First-principles data

Calculations on orthorhombic CsO2Cl [Cmcm] (-3% biaxial strain in the (100) plane) with PBEsol yield an electron effective mass of 0.77 electron masses.
Calculations on orthorhombic In4Rh6NbTi [Cmmm] with PET-MAD-S 1.6 (machine-learned potential) (remark: doubtful: it relaxed to a cell whose proportions differ from the given one's by over 8%) yield a shear modulus (Hill average) of 39.38 GPa, a Young's modulus (Hill average) of 108.7 GPa, a Poisson's ratio (Hill average) of 0.380, a longitudinal speed of sound in a polycrystal of 4.430 km/s, a transverse speed of sound in a polycrystal of 1.949 km/s and an elastic Debye temperature of 258.6 K.